DFT results

La4Mg2P3S2 in P-3m1 was studied in r²SCAN+rVV10, where its shear modulus equals 48 GPa and its modulus of elasticity in tension equals 119 GPa.
Within HSE06 hybrid DFT, MgSn₂O₅ in #15 is found to have a calculated bandgap energy of 3.90 eV.
Within r2SCAN meta-GGA, Cu₂MgTe₂ in #43 is found to have a heat of formation of -0.33 eV per atom.
Within r2SCAN meta-GGA, a (100)-oriented surface of MgSi₃P₂ in #119 is found to have a surface energy σ of 1.06 J/m².
ZnSn2O3 in Imm2 was studied in r2SCAN meta-GGA, where its r2SCAN high-frequency relative permittivity equals 5.61.
Within DD-RSH-CAM with spin-orbit coupling, TlGaO₂ in #46 is found to have a calculated lowest direct band-to-band transition energy minus band gap in DD-RSH-CAM of 0.23 eV.
Within r2SCAN meta-GGA, Sc4BeB3O2 in P-6m2 is found to have a calculated bandgap energy of 0.00 eV.
Within HSE06 hybrid DFT, CuSbTeSe in #62 is found to have a calculated bandgap energy of 0.94 eV.